Simulation summary

[rev-vdW-DF2] the reaction Ru(acac)2(CO)2* + O* → Ru(acac)2(CO)* + CO2* on Ru(10-15), acac: acetylacetonate (remark: this method missed its lab check; only an estimate, as no saddle converged): activation barrier from the separately adsorbed reactants = 1.59 eV
[rev-vdW-DF2] reaction Mo(acac)* + H* → Mo* + Hacac* on Mo(110), Hacac: acetylacetone (enol), acac: acetylacetonate (remark: this method missed its lab check; the barrier may be far too high, as the path may not begin at the reactant's lowest pose; only an estimate, as no saddle converged): activation barrier from the separately adsorbed reactants = 1.41 eV